r2SCAN+rVV10 run on Ge1 La8 S4 Se3 (R-3m, no. 166) finished: modulus of rigidity (G) = 42.1 GPa, E = 107 GPa, Poisson ratio = 0.27, ρ = 5.95 g/cm³, bulk modulus under hydrostatic loading = 78.0 GPa, universal anisotropy index A^U = 1.9
r2SCAN run on Ti3WB4 (Pm) finished: modulus of rigidity (G) = 212 GPa, E = 497 GPa, Poisson ratio = 0.17, ρ = 7.40 g/cm³, bulk modulus under hydrostatic loading = 252 GPa, universal anisotropy index A^U = 0.08
r2SCAN run on Ti2TaIr (P42/mmc) finished: modulus of rigidity (G) = 81.6 GPa, E = 216 GPa, Poisson ratio = 0.32, ρ = 12.1 g/cm³, bulk modulus under hydrostatic loading = 204 GPa, universal anisotropy index A^U = 0.52
r2SCAN run on Zr-Rh-In compound Zr3Rh2In3 (P-62m, no. 189) finished: modulus of rigidity (G) = 59.7 GPa, E = 155 GPa, Poisson ratio = 0.30, ρ = 8.54 g/cm³, bulk modulus under hydrostatic loading = 127 GPa, universal anisotropy index A^U = 0.09
r2SCAN run on Al1 O4 Sb1 (Pnc2, no. 30) finished: modulus of rigidity (G) = 127 GPa, E = 320 GPa, Poisson ratio = 0.26, ρ = 5.84 g/cm³, bulk modulus under hydrostatic loading = 222 GPa, universal anisotropy index A^U = 0.20
r2SCAN run on Hf4SnSiC2 (P-6m2) finished: modulus of rigidity (G) = 104 GPa, E = 256 GPa, Poisson ratio = 0.23, ρ = 11.2 g/cm³, bulk modulus under hydrostatic loading = 159 GPa, universal anisotropy index A^U = 0.09
r2SCAN run on BaSrZnN2 (I4mm) finished: modulus of rigidity (G) = 28.9 GPa, E = 75.3 GPa, Poisson ratio = 0.30, ρ = 5.07 g/cm³, bulk modulus under hydrostatic loading = 62.3 GPa, universal anisotropy index A^U = 0.91
r2SCAN run on Pt-In-Bi compound Pt2InBi (P-6m2, no. 187) finished: modulus of rigidity (G) = 39.8 GPa, E = 108 GPa, Poisson ratio = 0.36, ρ = 13.8 g/cm³, bulk modulus under hydrostatic loading = 125 GPa, universal anisotropy index A^U = 1.3
r2SCAN run on NdAg2In (Fm-3m) finished: modulus of rigidity (G) = 24.7 GPa, E = 67.0 GPa, Poisson ratio = 0.36, ρ = 8.86 g/cm³, bulk modulus under hydrostatic loading = 79.1 GPa, universal anisotropy index A^U = 0.63
r2SCAN run on GdNiGe2 (Cmcm) finished: modulus of rigidity (G) = 49.4 GPa, E = 129 GPa, Poisson ratio = 0.30, ρ = 8.41 g/cm³, bulk modulus under hydrostatic loading = 107 GPa, universal anisotropy index A^U = 0.31
r2SCAN run on gadolinium hafnium oxide Gd2HfO5 (C2/c, no. 15) finished: modulus of rigidity (G) = 50.5 GPa, E = 135 GPa, Poisson ratio = 0.34, ρ = 8.20 g/cm³, bulk modulus under hydrostatic loading = 135 GPa, universal anisotropy index A^U = 1.1
r2SCAN run on In1 Li1 O7 P2 (P2_1, no. 4) finished: modulus of rigidity (G) = 39.3 GPa, E = 97.0 GPa, Poisson ratio = 0.23, ρ = 3.53 g/cm³, bulk modulus under hydrostatic loading = 52.7 GPa, universal anisotropy index A^U = 0.95 [experiment: density 3.58 g/cm³ (monoclinic, calculated from lattice parameters)]
r2SCAN+rVV10 run on Ba4 S3 Se1 (P2/m, no. 10) finished: modulus of rigidity (G) = 22.5 GPa, E = 57.5 GPa, Poisson ratio = 0.28, ρ = 4.56 g/cm³, bulk modulus under hydrostatic loading = 42.8 GPa, universal anisotropy index A^U = 0.49
r2SCAN+rVV10 run on palladium platinum selenide PdPtSe4 (C2/m, no. 12) finished: modulus of rigidity (G) = 31.3 GPa, E = 79.4 GPa, Poisson ratio = 0.27, ρ = 8.40 g/cm³, bulk modulus under hydrostatic loading = 42.5 GPa, universal anisotropy index A^U = 3.4
r2SCAN run on Sc3CuGa3 (C2/m) finished: modulus of rigidity (G) = 55.6 GPa, E = 139 GPa, Poisson ratio = 0.25, ρ = 5.25 g/cm³, bulk modulus under hydrostatic loading = 90.9 GPa, universal anisotropy index A^U = 0.10
r2SCAN run on Pd-Au-In compound PdAu2In4 (R-3m, no. 166) finished: modulus of rigidity (G) = 16.0 GPa, E = 45.2 GPa, Poisson ratio = 0.41, ρ = 10.2 g/cm³, bulk modulus under hydrostatic loading = 81.5 GPa, universal anisotropy index A^U = 4.2
r2SCAN run on Sr2AgSn3 (Cm) finished: modulus of rigidity (G) = 13.4 GPa, E = 36.4 GPa, Poisson ratio = 0.36, ρ = 6.10 g/cm³, bulk modulus under hydrostatic loading = 43.4 GPa, universal anisotropy index A^U = 4.2
r2SCAN run on Fe-Ru-Al compound FeRu5Al6 (Immm, no. 71) finished: modulus of rigidity (G) = 119 GPa, E = 298 GPa, Poisson ratio = 0.25, ρ = 7.52 g/cm³, bulk modulus under hydrostatic loading = 201 GPa, universal anisotropy index A^U = 0.12
r2SCAN run on Y-Mg compound YMg15 (P-6m2, no. 187) finished: modulus of rigidity (G) = 19.7 GPa, E = 50.7 GPa, Poisson ratio = 0.29, ρ = 2.01 g/cm³, bulk modulus under hydrostatic loading = 39.5 GPa, universal anisotropy index A^U = 0.74
r2SCAN run on Ca2ScPt7Ge3 (I-4m2) finished: modulus of rigidity (G) = 45.3 GPa, E = 123 GPa, Poisson ratio = 0.35, ρ = 12 g/cm³, bulk modulus under hydrostatic loading = 140 GPa, universal anisotropy index A^U = 0.24
r2SCAN+rVV10 run on Ti2Se3S (P-3m1) finished: modulus of rigidity (G) = 25.5 GPa, E = 62.2 GPa, Poisson ratio = 0.22, ρ = 4.72 g/cm³, bulk modulus under hydrostatic loading = 30.9 GPa, universal anisotropy index A^U = 2.9
r2SCAN+U run on gamma-NaFeO2 finished: modulus of rigidity (G) = 22.5 GPa, E = 61.0 GPa, Poisson ratio = 0.36, ρ = 3.31 g/cm³, bulk modulus under hydrostatic loading = 64.9 GPa, universal anisotropy index A^U = 2.4 [experiment: NaFeO2 (phase not stated): density 4.05 g/cm³]
r2SCAN run on Pd-Pt-Cu compound Pd2PtCu5 (I4/mmm, no. 139) finished: modulus of rigidity (G) = 53.5 GPa, E = 146 GPa, Poisson ratio = 0.37, ρ = 11.7 g/cm³, bulk modulus under hydrostatic loading = 181 GPa, universal anisotropy index A^U = 3.0
r2SCAN run on Nb-Ni-Ga compound Nb2NiGa3 (P6_3/mmc, no. 194) finished: modulus of rigidity (G) = 109 GPa, E = 271 GPa, Poisson ratio = 0.25, ρ = 8.64 g/cm³, bulk modulus under hydrostatic loading = 178 GPa, universal anisotropy index A^U = 0.02
r2SCAN run on O9 P2 Sn4 (P2_1/c, no. 14) finished: modulus of rigidity (G) = 17.5 GPa, E = 40.2 GPa, Poisson ratio = 0.15, ρ = 4.63 g/cm³, bulk modulus under hydrostatic loading = 17.1 GPa, universal anisotropy index A^U = 1.1
r2SCAN run on La-Au-Ga compound LaAu3Ga4 (P4/mmm, no. 123) finished: modulus of rigidity (G) = 23.3 GPa, E = 64.8 GPa, Poisson ratio = 0.39, ρ = 10.4 g/cm³, bulk modulus under hydrostatic loading = 95.8 GPa, universal anisotropy index A^U = 0.60
r2SCAN run on RhPd2Pt5 (Fmmm) finished: modulus of rigidity (G) = 82.8 GPa, E = 223 GPa, Poisson ratio = 0.35, ρ = 17.8 g/cm³, bulk modulus under hydrostatic loading = 240 GPa, universal anisotropy index A^U = 0.63
r2SCAN run on Sc5O7 (C2/m) finished: modulus of rigidity (G) = 93.7 GPa, E = 242 GPa, Poisson ratio = 0.29, ρ = 4.27 g/cm³, bulk modulus under hydrostatic loading = 193 GPa, universal anisotropy index A^U = 1.2
r2SCAN+U run on Cr2 Ge1 O6 Zn1 (R3, no. 146) finished: modulus of rigidity (G) = 103 GPa, E = 267 GPa, Poisson ratio = 0.30, ρ = 5.72 g/cm³, bulk modulus under hydrostatic loading = 217 GPa, universal anisotropy index A^U = 0.05
r2SCAN run on lithium terbium selenide LiTbSe2 (R-3m, no. 166) finished: modulus of rigidity (G) = 26.6 GPa, E = 66.5 GPa, Poisson ratio = 0.25, ρ = 5.76 g/cm³, bulk modulus under hydrostatic loading = 43.3 GPa, universal anisotropy index A^U = 0.63
r2SCAN run on Sc-Hf-Sn compound ScHfSn (P4/nmm, no. 129) finished: modulus of rigidity (G) = 39.1 GPa, E = 102 GPa, Poisson ratio = 0.31, ρ = 8.12 g/cm³, bulk modulus under hydrostatic loading = 87.8 GPa, universal anisotropy index A^U = 1.4
r2SCAN run on ruthenium palladium arsenide RuPd3As2 (Ibam, no. 72) finished: modulus of rigidity (G) = 28.5 GPa, E = 80.3 GPa, Poisson ratio = 0.41, ρ = 9.93 g/cm³, bulk modulus under hydrostatic loading = 145 GPa, universal anisotropy index A^U = 5.0